DFT results

compound, symmetry, theory, theoretical band gap [eV]
Rb4V6O12(TeO6)(TeO3)2, R-3c, DFT-HSE06, 4.03